PET-MAD-S 1.6 (machine-learned potential) run on Li₂PtF₆ (P4₂/mnm) finished: E_f = -2.4 eV/atom
HSE06@PBE run on (11-20) CdHgZnS₃ surface (P3m1), 8.0 Å slab finished: ionization energy = 6.6 eV
PET-MAD-S 1.6 (machine-learned potential) run on Pb3S2Se (P-3m1), Cl substituting for S, 1 in 8 finished: substitution energy = -0.2 eV
PET-OMat-S (machine-learned potential) run on Rb4MoS4 (P-43m) finished: GH = 7.25 GPa, modulus of elasticity (Hill average) = 18.31 GPa, elastic stiffness coefficient c11 = 24.20 GPa, elastic stiffness coefficient c12 = 7.26 GPa, elastic stiffness coefficient c44 = 6.53 GPa, Hill-averaged Poisson ratio = 0.264
PBEsol run on (10-10) wurtzite AlN surface, 8.1 Å slab finished: surface energy γ = 2.3 J/m^2
r²SCAN run on (100) BaFe₂S₄ surface (I4/m), 10.9 Å slab (remark: doubtful) finished: WF = 4.6 eV
PBEsol run on (100) TiAsTe surface (Immm), 5.3 Å slab (remark: doubtful) finished: density of electronic states g(E) within roughly 0.2 eV on either side of the Fermi level = 0.575 states/eV per atom
EAM (force field) run on (001) Pd₂Ni₃ surface (C2/m), 10.9 Å slab finished: surface energy γ = 1.8 J/m^2
SevenNet-l3i5 (machine-learned potential) run on wurtzite InAs (P6₃mc), neutral arsenic on the indium site (As_In), supercell of 36 atoms, under arsenic-rich conditions finished: energy of formation = 0.7 eV
HSE06 run on Ba2TiPbO6 (P4mm) finished: computed bandgap = 2.2 eV
PBE run on (110) PtNiAl₂ surface (Pmmm), 4.2 Å slab finished: mean nearest-neighbor separation = 2.505 angstrom, distance between the top and bottom atomic planes of the slab = 2.205 angstrom, shortest interatomic contact = 2.470 angstrom
r²SCAN run on KCaCO₃F (P-6m2), barium on the potassium site (Ba_K), 1 of 4 replaced finished: substitution energy = 0.8 eV
r²SCAN+D3(BJ) run on HfZrS₄ (C2/m), nanosheet, 2L finished: mean nearest-neighbor separation = 2.545 angstrom, thickness d from the bottommost to the topmost atom = 8.765 angstrom, average interlayer spacing = 5.883 angstrom
r²SCAN+SOC run on cubic Mg₂Sn finished: density of electronic states g(E) within roughly 0.4 eV on either side of the Fermi level = 0.078 states/eV per atom
r²SCAN run on metacinnabar (HgS), (110)-oriented surface, 4.2 Å slab finished: ionization energy = 5.7 eV; vs measured: HgS (phase not stated): ionisation energy 5.9 eV (photoelectric threshold)
PBE run on In₂AlSb₃ (Cm), titanium on the indium site (Ti_In) (site 4 of 4), 25% Ti doping finished: total magnetization of the cell = 1 μ_B, maximum atom-resolved spin moment = 0.713 μ_B
PET-MAD-S 1.6 (machine-learned potential) run on Cu12Sn2SiGe (Fmm2) finished: GH = 43.39 GPa, modulus of elasticity (Hill average) = 116.2 GPa, highest phonon frequency at q = 0 for the cell used in the calculation = 275.0 cm⁻¹, enthalpy of mixing ΔH_mix from the Pmm2 end members Cu₆SnGe and Cu₆SnSi = 0.121 meV atom⁻¹, Hill-averaged Poisson ratio = 0.339, longitudinal sound speed in the polycrystalline material = 4.504 km s⁻¹
optB88-vdW run on HfSeTe (P3m1), nanosheet, 2L finished: density of electronic states g(E) within roughly 0.2 eV on either side of the Fermi level = 0.207 states/eV per atom
HSE06 run on (110) NbBi surface (I4₁md), 5.5 Å slab finished: WF = 4.4 eV
r²SCAN run on Sn₃C₂Ge (P3m1), nitrogen on the carbon site (N_C) (site 2 of 2), 12.5% N doping finished: density of electronic states g(E) within roughly 0.4 eV on either side of the Fermi level = 0.193 states/eV per atom
PBE+D3(BJ) run on NaLiNb₂O₆ (R3) finished: computed bandgap = 3.2 eV
LDA run on TiCo2Mn (Fm-3m), (110) surface, 6.0 Å film finished: net magnetic moment μ = 0.9 μB per atom
r²SCAN run on SrPd2BiP (I4mm) finished: a = 4.466 angstrom, length of lattice vector c = 10.99 angstrom, D_calc = 8.188 g/cm^3, mean nearest-neighbor separation = 2.674 angstrom, shortest interatomic contact = 2.425 angstrom
PET-OMat-S (machine-learned potential) run on (11-20) In₂GaSb₃ surface (P3m1), 4.5 Å slab finished: surface energy γ = 0.3 J/m^2